Computed values

Task: estimate the transition-state theory on rev-vdW-DF2//r2SCAN+rVV10 result for the reaction C3H7O* + H2 → iPrOH + H* at a full inhibitor layer of isopropanol (bound by iPrOH → C3H7O* + ½ H2; 5.0 per nm²) on TiN (100), bare (1.78 nm² cell, gas at 10 Pa) (remark: r2SCAN+rVV10 missed its lab check on layers' densities and losses; the reference surface relaxed to a lower form).
Answer: Ea,des of the gaseous product at 250 °C (Arrhenius) 0.79 eV, log10 of the desorption rate constant of the gaseous product in s⁻¹ at 250 °C 10.9 and log10 of the reactive sticking probability at 250 °C -12.0

Q: What does optB88-vdW//r2SCAN+rVV10 give for HfCl4 adsorbed on a full inhibitor layer of aniline (bound by aniline → C6H6N* + ½ H2; 2.7 per nm²) on bare W(110) (1.48 nm² cell) (remark: not checked against measurements)?
A: The molecular adsorption energy, E(surface + molecule) − E(surface) − E(molecule) is -0.74 eV.

Task: estimate the transition-state theory on optB88-vdW//r2SCAN+rVV10 result for the reaction N-H* + MoCl5 → N-MoCl4* + HCl at a full inhibitor layer of butanethiol (bound by BuSH + NH2* → C4H9S* + NH3; 3.4 per nm²), less one molecule per cell, on (NH2 + H)/Si(100)-(2×1) (1 NH2 and 1 H per dimer, all NH2 on the same side of the row) (1.18 nm² cell, gas at 10 Pa) (remark: not checked against measurements; from a constrained structure, not a true saddle; the products lie above the transition state; with estimated vibrations).
Answer: decadic logarithm of the rate coefficient in s⁻¹ for reaction out of the adsorbed state at 400 °C 5.2

Task: estimate the transition-state theory on r2SCAN+rVV10 (no better than guessing on published processes) result for the initial uptake of MoF6 with no inhibitor on Ge(100)-(2×1), with one H on each dimer atom versus amorphous Si3N4 with 4.3 NH2 and 4.3 NH per nm² (precursor at 10 Pa) (remark: this method missed its lab check on sticking probabilities; first steps on ideal surfaces, not a film's selectivity; one patch of a glass that a learned potential made; the limits are for a further step that takes 1 s or no time; the slab has a lower form; this approach missed its lab check on selectivity; uptake on H-terminated Ge may be too low).
Answer: lower bound on log10 of the ratio of the uptake rate on H-terminated Ge to that on Si3N4 at 250 °C -12.0, lower bound on log10 of the ratio of the uptake rate on H-terminated Ge to that on Si3N4 at 400 °C -9.2, lower bound on log10 of the ratio of the uptake rate on H-terminated Ge to that on Si3N4 at 550 °C -7.2, upper limit of the log10 uptake rate ratio, H-terminated Ge vs. Si3N4, at 250 °C -7.5, upper limit of the log10 uptake rate ratio, H-terminated Ge vs. Si3N4, at 400 °C -5.7 and upper limit of the log10 uptake rate ratio, H-terminated Ge vs. Si3N4, at 550 °C -4.4

Task: estimate the r2SCAN+rVV10 result for the reaction HfCp(NMe2)3 → Hf(C5H5)(NMe2)2* + NMe2* (opening one of the surface's Si-O bonds; HfCp(NMe2)3 = (cyclopentadienyl)tris(dimethylamido)hafnium) on low-cristobalite SiO2(101) carrying 4.9 Si-H moieties per nm² (1.63 nm² cell) (remark: not checked against measurements).
Answer: reaction energy to the adsorbed products, relative to the separated reactants 0.00 eV

Task: estimate the transition-state theory on r2SCAN+rVV10 (no better than guessing on published processes) result for the initial uptake of Mo(CO)6 with no inhibitor on (100)-oriented Ge substrate (2×1, every dimer atom bonded to one H) relative to an amorphous SiO2 substrate (4.1 OH/nm²) (precursor at 10 Pa) (remark: this method missed its lab check on sticking probabilities; first steps on ideal surfaces, not a film's selectivity; one patch of a glass that a learned potential made; the slab has a lower form; this approach missed its lab check on selectivity).
Answer: log10(uptake rate on H-terminated Ge / uptake rate on SiO2) at 150 °C -5.1, log10(uptake rate on H-terminated Ge / uptake rate on SiO2) at 250 °C -3.8 and log10(uptake rate on H-terminated Ge / uptake rate on SiO2) at 350 °C -3.0

Q: What does optB88-vdW//r2SCAN+rVV10 give for the reaction MoO2Cl2 → MoO2Cl* + Cl* at a full inhibitor layer of butylphosphonic acid (bound by BuPO3H2 → PC4H10O3* + ½ H2; 4.8 per nm²) on clean Pt(111) (1.67 nm² cell) (remark: not checked against measurements)?
A: The reaction energy to the adsorbed products, relative to the separated reactants is 0.27 eV.

Q: What does transition-state theory on r2SCAN+rVV10 give for the reaction Ru(cymene)(chd) → C16H21Ru* + H* (by C-H scission, and then H2O leaves to the gas, taking the surface's OH with it; Ru(cymene)(chd) = (1,3-cyclohexadiene)(p-cymene)ruthenium) on Cu2O(100) with 5.6 bridging OH per 100 Å² (model for the native oxide on copper) (1.43 nm² cell, gas at 10 Pa) (remark: this method missed its lab check on sticking probabilities; a lower path may exist)?
A: The log10(k_rev/s⁻¹) at 250 °C is 12.0 and the log10 of the reactive sticking probability at 250 °C is -7.7.

Task: estimate the ωB97M-V//r2SCAN+rVV10 result for the reaction Ru(C5H5)(CO)2* + H2 → RuH(CO)2* + CpH on amorphous TiO2 with 4.1 OH per nm², carrying the product of O-H* + RuCpEt(CO)2 → O-Ru(C5H5)(CO)2* + C2H6 (1.46 nm² cell) (remark: not checked against measurements; one patch of a glass that a learned potential made).
Answer: Ea from the adsorbed state 2.86 eV, apparent activation energy relative to the separated reactants 2.75 eV, reaction energy to the adsorbed products, relative to the separated reactants 0.62 eV, reaction energy from the separated reactants to the separated products 2.60 eV and energy cost of desorbing the volatile by-product 1.99 eV

Q: What does transition-state theory on HSE06-D3(BJ)//r2SCAN+rVV10 give for MoO2Cl2 adsorbed on a full inhibitor layer of bis(dimethylamino)dimethylsilane (bound by SiMe2(NMe2)2 + H* → SiC4H12N* + C2H7N; 2.0 per nm²) on a-MoO3 with 4.1 OH/nm² (Mo native oxide model) (1.46 nm² cell) (remark: not checked against measurements; one patch of a glass that a learned potential made; with estimated vibrations)?
A: The Arrhenius parameter Ea of molecular desorption at 400 °C is 0.73 eV, the log10[k_des,mol (s⁻¹)] at 250 °C is 11.1 and the log10[k_des,mol (s⁻¹)] at 400 °C is 12.7.

Q: What does RPBE//r2SCAN+rVV10 give for the reaction Co(iPr-amd)2 → C16H33CoN4* + H* (by C-H scission; Co(iPr-amd)2 = bis(N,N'-diisopropylacetamidinato)cobalt) on clean Ru(0001) (1.57 nm² cell) (remark: not checked against measurements)?
A: The reaction energy before product desorption, relative to the separated reactants, with the surface annealed is 1.18 eV.

Task: estimate the transition-state theory on optB88-vdW//r2SCAN+rVV10 result for the reaction C3H9Si* → CH3* + C2H6Si* at a full inhibitor layer of (dimethylamino)trimethylsilane (bound by SiMe3(NMe2) → SiC3H9* + C2H6N*; 1.3 per nm²) on bare (001) face of TiSi2 in the C54 structure (Strukturbericht notation) (1.57 nm² cell) (remark: r2SCAN+rVV10 missed its lab check on layers' densities and losses; the slab has a lower form; with estimated vibrations).
Answer: Arrhenius activation energy of the forward reaction at 250 °C 1.04 eV, 250 °C rate constant in the forward direction, as log10(k/s⁻¹) 3.6 and log10 of the site-normalised forward rate (s⁻¹) at 250 °C, reverse step neglected 3.6